Computed values

With r2SCAN+rVV10//rev-vdW-DF2, we obtain for the reaction MoO2I2* → MoOI2* + O* on Mo(321) (remark: this method puts whole depositions too far uphill; a bond is so stretched that an adsorbate may be little more than its pieces) a reaction energy (each species adsorbed separately) of -0.75 eV.